Q: What does r2SCAN meta-GGA give for the V_O–Y_Zr center in ordered Hf0.5Zr0.5O2 [Pc, monoclinic] (O site, CN = 1 Hf + 2 Zr, ⟨d⟩ = 2.11 Å, M = 1 μB (q = 0) and 0 μB (q = -1), metastable geometry for q = -1) (remark: the pair isn't bound at some charges; such barriers missed their lab check, and real ones can be far lower)?
A: The classical capture barrier from the configuration-coordinate curves (electron capture at charge 0) is 0.00 eV and the Marcus capture barrier (electron capture at charge 0) is 0.00 eV.

Q: What does r2SCAN meta-GGA give for C_i in monoclinic zirconium(IV) oxide (spin state with total moment 1 μB for defect charge -1 and 0 μB for defect charge -2, metastable form of the defect at charge -2) (remark: one charge is never the lowest (negative U); such barriers missed their lab check, and real ones can be far lower)?
A: The classical capture barrier from the configuration-coordinate curves (electron capture at charge -1) is 0.00 eV and the Marcus capture barrier (electron capture at charge -1) is 0.00 eV.

Q: What does HSE06 hybrid DFT give for Ni_Ga in zinc-blende gallium(III) antimonide [F-43m, cubic] (total spin moment of 2 μB in the -1 charge state and 1 μB in the -2 charge state) (remark: such barriers missed their lab check, and real ones can be far lower)?
A: The classical capture barrier from the configuration-coordinate curves (electron capture at charge -1) is 0.01 eV, the Marcus capture barrier (electron capture at charge -1) is 0.01 eV and the Marcus capture barrier (hole capture at charge -2) is 0.53 eV.

Task: estimate the HISS result for the V_Ga–Sn_Ga center in indium gallium zinc oxide [P2/m, monoclinic] (ordered-cation model, N↑ − N↓ equivalent to 2 μB at q = 0 and 1 μB at q = -1) (remark: one charge is never the lowest (negative U); the spin is unsure; such barriers missed their lab check, and real ones can be far lower).
Answer: classical capture barrier from the configuration-coordinate curves (electron capture at charge 0) 0.17 eV, Marcus capture barrier (electron capture at charge 0) 0.23 eV and Marcus capture barrier (hole capture at charge -1) 0.02 eV

Q: What does r2SCAN meta-GGA give for Cl on C's site next to interstitial H in 4H-SiC [P63mc] (on the hexagonal site of C, net spin 0 μB at charge 0 and 1 μB at charge -1) (remark: a lower electronic state was found; the carrier changes its orbital on the way; depends on the cell's size; such barriers missed their lab check, and real ones can be far lower)?
A: The classical capture barrier from the configuration-coordinate curves (electron capture at charge 0) is 0.11 eV, the Marcus capture barrier (electron capture at charge 0) is 0.09 eV and the Marcus capture barrier (hole capture at charge -1) is 2.03 eV.

Task: estimate the DD-r2SCAN result for the V_O–C_O center in baddeleyite-type hafnium(IV) oxide (on O bonded to 4 Hf at 2.20 Å on average and O bonded to 3 Hf at 2.08 Å on average, magnetization 1 μB per cell at charge +1 and 0 μB per cell at charge 0) (remark: one charge is never the lowest (negative U); the host also self-traps holes; from an extrapolated curve; such barriers missed their lab check, and real ones can be far lower).
Answer: classical capture barrier from the configuration-coordinate curves (hole capture at charge 0) 0.96 eV

Q: What does DD-r2SCAN give for the Li_Ga–B_Ga center in hexagonal gallium mononitride (total spin moment of 1 μB in the -1 charge state and 0 μB in the -2 charge state) (remark: from an extrapolated curve; such barriers missed their lab check, and real ones can be far lower)?
A: The classical capture barrier from the configuration-coordinate curves (hole capture at charge -2) is 0.44 eV.

Q: What does HSE06 hybrid DFT give for the C_Si–C_Si center in beta-trisilicon tetranitride [P6_3/m, hexagonal] (spin state with total moment 0 μB for defect charge 0 and 1 μB for defect charge -1, metastable form of the defect at charge -1) (remark: one charge is never the lowest (negative U); the pair isn't bound at some charges; such barriers missed their lab check, and real ones can be far lower)?
A: The classical capture barrier from the configuration-coordinate curves (electron capture at charge 0) is 0.93 eV, the Marcus capture barrier (electron capture at charge 0) is 0.29 eV, the classical capture barrier from the configuration-coordinate curves (hole capture at charge -1) is 1.40 eV and the Marcus capture barrier (hole capture at charge -1) is 2.20 eV.

Task: estimate the DD-r2SCAN result for the O_i–H_i center in zinc-blende Si0.5Ge0.5 (ordered compound, not a random alloy, M_tot(q = 0) = 1 μB, M_tot(q = -1) = 0 μB) (remark: one charge is never the lowest (negative U); such barriers missed their lab check, and real ones can be far lower).
Answer: classical capture barrier from the configuration-coordinate curves (electron capture at charge 0) 0.04 eV

Task: estimate the HSE06 hybrid DFT result for Tc on Si's site in alpha-quartz SiO2 [P3221] (net spin 4 μB at charge -1 and 3 μB at charge -2) (remark: such barriers missed their lab check, and real ones can be far lower).
Answer: classical capture barrier from the configuration-coordinate curves (electron capture at charge -1) 0.04 eV and Marcus capture barrier (electron capture at charge -1) 0.04 eV

Task: estimate the DD-r2SCAN result for C_La in hexagonal lanthanum sesquioxide (total spin moment of 2 μB in the -3 charge state and 1 μB in the -4 charge state) (remark: the same atoms are lower as another defect; from an extrapolated curve; such barriers missed their lab check, and real ones can be far lower).
Answer: classical capture barrier from the configuration-coordinate curves (electron capture at charge -3) 0.01 eV

Q: What does HISS give for Se_O in β-gallium sesquioxide (O site surrounded by 3 Ga atoms averaging 1.91 Å away, m_tot(q = +2) = 0 μB, m_tot(q = +1) = 1 μB) (remark: a lower electronic state was found; one charge is never the lowest (negative U); one vibration describes it poorly; from an extrapolated curve; such barriers missed their lab check, and real ones can be far lower)?
A: The classical capture barrier from the configuration-coordinate curves (electron capture at charge +2) is 0.02 eV.

Q: What does DD-r2SCAN give for Nb_Mg in B1 magnesium monoxide (total spin moment of 2 μB in the +1 charge state and 3 μB in the 0 charge state) (remark: the carrier changes its orbital on the way; such barriers missed their lab check, and real ones can be far lower)?
A: The classical capture barrier from the configuration-coordinate curves (electron capture at charge +1) is 0.50 eV and the Marcus capture barrier (electron capture at charge +1) is 0.51 eV.

Task: estimate the HSE06 hybrid DFT result for Cu_Ti in rutile titanium(IV) oxide (total spin moment of 2 μB in the -1 charge state and 1 μB in the -2 charge state) (remark: depends on the cell's size; the host also self-traps holes; such barriers missed their lab check, and real ones can be far lower).
Answer: classical capture barrier from the configuration-coordinate curves (hole capture at charge -2) 0.00 eV and Marcus capture barrier (hole capture at charge -2) 0.00 eV

Q: What does HISS give for Mo on In's site next to a vacancy of In in bixbyite In2O3 [Ia-3] (on the In site with 6 O neighbours at a mean 2.18 Å and the In site with 6 O neighbours at a mean 2.19 Å, net spin 1 μB at charge +1 and 0 μB at charge 0) (remark: one charge is never the lowest (negative U); the host also self-traps holes; from an extrapolated curve; such barriers missed their lab check, and real ones can be far lower)?
A: The classical capture barrier from the configuration-coordinate curves (hole capture at charge 0) is 0.02 eV.

Task: estimate the r2SCAN meta-GGA result for H_i in cubic gallium monophosphide (spin state with total moment 1 μB for defect charge 0 and 0 μB for defect charge -1, metastable form of the defect at charge -1) (remark: one charge is never the lowest (negative U); such barriers missed their lab check, and real ones can be far lower).
Answer: classical capture barrier from the configuration-coordinate curves (electron capture at charge 0) 0.12 eV, Marcus capture barrier (electron capture at charge 0) 0.09 eV and Marcus capture barrier (hole capture at charge -1) 1.27 eV

Task: estimate the DD-r2SCAN result for the H_i–Mg_Al center in 2H-aluminium nitride (total spin moment of 1 μB in the -1 charge state and 0 μB in the -2 charge state) (remark: one charge is never the lowest (negative U); the pair isn't bound at some charges; such barriers missed their lab check, and real ones can be far lower).
Answer: classical capture barrier from the configuration-coordinate curves (electron capture at charge -1) 0.38 eV, Marcus capture barrier (electron capture at charge -1) 0.54 eV and Marcus capture barrier (hole capture at charge -2) 0.61 eV

Q: What does HSE06 hybrid DFT give for B_N in hexagonal boron nitride (total spin moment of 1 μB in the -1 charge state and 0 μB in the -2 charge state) (remark: one vibration describes it poorly; such barriers missed their lab check, and real ones can be far lower)?
A: The classical capture barrier from the configuration-coordinate curves (electron capture at charge -1) is 0.00 eV and the Marcus capture barrier (electron capture at charge -1) is 0.00 eV.

Task: estimate the DD-r2SCAN result for the V_Ga–Zn_Ga center in cubic gallium monoarsenide (total spin moment of 2 μB in the 0 charge state and 1 μB in the -1 charge state) (remark: the same atoms are lower as another defect; it has rearranged away from the named sites; one vibration describes it poorly; such barriers missed their lab check, and real ones can be far lower).
Answer: classical capture barrier from the configuration-coordinate curves (electron capture at charge 0) 0.41 eV

Q: What does HSE06 hybrid DFT give for Fe_i in sapphire (aluminum(III) oxide) (total spin moment of 1 μB in the +3 charge state and 0 μB in the +2 charge state) (remark: the spin is unsure; such barriers missed their lab check, and real ones can be far lower)?
A: The classical capture barrier from the configuration-coordinate curves (hole capture at charge +2) is 0.15 eV and the Marcus capture barrier (hole capture at charge +2) is 0.14 eV.

Task: estimate the HSE06 hybrid DFT result for Al_Ge in hexagonal germanium(IV) oxide (total spin moment of 1 μB in the 0 charge state and 0 μB in the -1 charge state) (remark: such barriers missed their lab check, and real ones can be far lower).
Answer: classical capture barrier from the configuration-coordinate curves (electron capture at charge 0) 1.23 eV and Marcus capture barrier (electron capture at charge 0) 2.19 eV

Task: estimate the r2SCAN meta-GGA result for N_O in hafnium(IV) silicate [I4_1/amd, tetragonal] (spin state with total moment 1 μB for defect charge +2 and 0 μB for defect charge +1, metastable form of the defect at charge +2) (remark: one charge is never the lowest (negative U); the same atoms are lower as another defect; the spin is unsure; from an extrapolated curve; such barriers missed their lab check, and real ones can be far lower).
Answer: classical capture barrier from the configuration-coordinate curves (hole capture at charge +1) 0.21 eV and Marcus capture barrier (hole capture at charge +1) 0.22 eV

Task: estimate the r2SCAN meta-GGA result for V_As in c-boron monoarsenide (total spin moment of 1 μB in the 0 charge state and 0 μB in the -1 charge state) (remark: the same atoms are lower as another defect; the spin is unsure; may be a broken-symmetry spin state; such barriers missed their lab check, and real ones can be far lower).
Answer: classical capture barrier from the configuration-coordinate curves (electron capture at charge 0) 1.66 eV, Marcus capture barrier (electron capture at charge 0) 1.32 eV and Marcus capture barrier (hole capture at charge -1) 2.18 eV